Computed values

[r²SCAN] tetragonal intermetallic ZnIn2Sn (space group P4/mmm): electric field gradient Vzz at Zn = 2.41 ×10²¹ V/m², asymmetry parameter of the electric field gradient at Zn = 0.00, unsigned quadrupole coupling constant (QCC) of Zn = 7.10 MHz, highest nuclear quadrupole resonance frequency of zinc = 2.13 MHz, electric field gradient Vzz at In = 6.76 ×10²¹ V/m², asymmetry parameter of the electric field gradient at In = 0.15
[r²SCAN] YNi2Al3 (space group P6/mmm): electric field gradient Vzz at Ni = -1.62 ×10²¹ V/m², asymmetry parameter of the electric field gradient at Ni = 0.41, unsigned quadrupole coupling constant (QCC) of Ni = 6.33 MHz, highest nuclear quadrupole resonance frequency of nickel = 3.26 MHz
[r²SCAN] Y2Pt8As (space group Amm2): electric field gradient Vzz at Y = -5.44 ×10²¹ V/m², asymmetry parameter of the electric field gradient at Y = 0.36, electric field gradient Vzz at As = 8.85 ×10²¹ V/m², asymmetry parameter of the electric field gradient at As = 0.57, unsigned quadrupole coupling constant (QCC) of As = 66.5 MHz, highest nuclear quadrupole resonance frequency of arsenic = 35.0 MHz
[r²SCAN+rVV10] tetragonal PrTeCl (space group P4/nmm): electric field gradient Vzz at Te = -9.36 ×10²¹ V/m², asymmetry parameter of the electric field gradient at Te = 0.00, electric field gradient Vzz at Cl = 5.04 ×10²¹ V/m², asymmetry parameter of the electric field gradient at Cl = 0.00, unsigned quadrupole coupling constant (QCC) of Cl = 9.96 MHz, highest nuclear quadrupole resonance frequency of chlorine = 4.98 MHz
[r²SCAN+rVV10] Sr8Bi4H2O (space group I4/mmm): electric field gradient Vzz at O = 4.58 ×10²¹ V/m², asymmetry parameter of the electric field gradient at O = 0.00, unsigned quadrupole coupling constant (QCC) of O = 2.84 MHz, highest nuclear quadrupole resonance frequency of oxygen = 0.851 MHz, electric field gradient Vzz at H = -0.026 ×10²¹ V/m², asymmetry parameter of the electric field gradient at H = 0.00
[r²SCAN] YCuMgSe3 (space group P21/m): electric field gradient Vzz at Y = -4.30 ×10²¹ V/m², asymmetry parameter of the electric field gradient at Y = 0.92, electric field gradient Vzz at Cu = -0.44 ×10²¹ V/m², asymmetry parameter of the electric field gradient at Cu = 0.48, unsigned quadrupole coupling constant (QCC) of Cu = 2.34 MHz, highest nuclear quadrupole resonance frequency of copper = 1.21 MHz
[r²SCAN] monoclinic V4Cr2Si3C3 (space group C2/c): electric field gradient Vzz at Cr = -1.33 ×10²¹ V/m², asymmetry parameter of the electric field gradient at Cr = 0.15, unsigned quadrupole coupling constant (QCC) of Cr = 4.84 MHz, highest nuclear quadrupole resonance frequency of chromium = 2.43 MHz
[r²SCAN+rVV10] triclinic C28H28CoN2O12 (space group P-1): electric field gradient Vzz at N = -2.08 ×10²¹ V/m², asymmetry parameter of the electric field gradient at N = 0.12, unsigned quadrupole coupling constant (QCC) of N = 1.03 MHz, highest nuclear quadrupole resonance frequency of nitrogen = 0.805 MHz, electric field gradient Vzz at Co = 11.0 ×10²¹ V/m², asymmetry parameter of the electric field gradient at Co = 0.22